Computed values

| Formula | Space group | Method | Result |
|---|---|---|---|
| Cd3O2Se | Cmcm | r²SCAN+rVV10 | net moment 0.00 μB/atom |
| YRe2SiC | Cmcm | DFT-r2SCAN | density 10.75 g/cm³; energy above competing phases -29 meV/atom; cohesive energy 6.84 eV/atom; states at Fermi level 0.43 per eV per atom |
| K3IrB | P4/nmm | DFT-r2SCAN | contrast of the reflectance between polarisations at 633 nm 21 points; mean ε2 of the transitions between bands from 800 to 2500 nm 6.4; mean absorption of a small sphere in water from 700 to 1350 nm 39.9 μm² per μm³; mean absorption of a small sphere in water from 400 to 700 nm 34.9 μm² per μm³ |
| KSrI3 | R3c, rhombohedral | DFT-r2SCAN | density 3.48 g/cm³; energy above competing phases 18 meV/atom; cohesive energy 3.13 eV/atom |